When Cu<sub>3</sub>Te<sub>2</sub> (space group P-3m1) is calculated with HSE06 hybrid DFT, the heat of formation is -0.1 eV/atom. We ran HSE06 hybrid DFT on NaTlAg<sub>2</sub>Te<sub>2</sub> (space group P-3m1) and found that its theoretical lowest direct bandgap is 1.079 eV. We ran DFT (PBEsol) on YVO4 (space group P4/nbm) and found that its polycrystalline transverse sound velocity is 3.304 km/s and its Debye temperature from elastic wave velocities is 489.5 K. We ran DFT (PBEsol) on Rb<sub>2</sub>AgBi (space group Cmcm) and found that its bulk elastic modulus is 15 GPa. When Rb2LiYBr6 elpasolite (space group Fm-3m) is calculated with r2SCAN meta-GGA, the volume is 33 Å³/atom. We ran r2SCAN+SOC on TiNbCN (space group R-3m) and found that its density of states N(E) averaged over approximately E<sub>F</sub> ± 0.2 eV is 0.337 states/eV per atom. We ran HSE06 hybrid DFT on AgLi<sub>2</sub>PS<sub>4</sub> (space group I-42m) (+4.5% shear strain between [100] and [001]) (remark: without LO-TO splitting) and found that its highest optical phonon frequency at Γ is 546 cm⁻¹. When ZnHfO<sub>3</sub> (space group R-3) is calculated with TASK, the theoretical lowest direct bandgap is 5.833 eV. When RhPt3 (space group P4/mmm) is calculated with DFT (PBEsol), the volume is 15 Å³/atom. When KLi<sub>2</sub>Sb (space group Pmmn) is calculated with DFT (PBEsol) (remark: without LO-TO splitting), the highest optical phonon frequency at Γ is 396 cm⁻¹. We ran r2SCAN meta-GGA on SrCo2Ge2 (space group I4/mmm) (on the lattice of SrRu2Ge2) and found that its density of states N(E) averaged over approximately E<sub>F</sub> ± 0.2 eV is 0.573 states/eV per atom, its spin polarisation near the Fermi level is -11.88 %, its largest atomic spin magnetic moment is 0.933 Bohr magnetons, its directionally averaged bare plasma frequency is 4.007 eV, its in-plane Drude plasma frequency is 4.347 eV and its ħω_p,c is 3.220 eV. We ran DFT (PBEsol) on Mg<sub>2</sub>HgZn<sub>2</sub>S<sub>5</sub> (space group R3m) and found that its bulk elastic modulus is 64 GPa. We ran DFT (PBEsol) on AuNiP (space group P4/nmm) (remark: without LO-TO splitting) and found that its highest optical phonon frequency at Γ is 344 cm⁻¹. We ran OFR2 on TaNb2Au6 (space group R-3m) (at 8 GPa) and found that its density of states N(E) averaged over approximately E<sub>F</sub> ± 0.2 eV is 0.277 states/eV per atom. When FePtNi (space group I4mm) is calculated with DFT (PBEsol), the lowest optical phonon frequency at Γ (imaginary shown as negative) is 133.8 cm⁻¹. When RbMgAgTe2 (space group I-4m2) (+0.5% uniaxial strain along [001]) is calculated with DFT-LDA, the ΔE vs. the undeformed cell is 0.070 meV per atom and the longitudinal stress in uniaxial tension (+) or compression (−) is 0.183 GPa.